Computed values

HSE06+D3(BJ) gives a 2D form of ZrSeTe in P63mc (N = 2 layers) an ionization energy of 5.12 eV.
HSEsol+SOC gives the (010) surface plane of LuBiO4 in C2/c (16.4 Å thin film) an ionization energy of 8.35 eV.